B2 RuAl(110) slab (space group Pm-3m, #221), 6.4 Å slab by PBE => surface energy 2.24 J/m2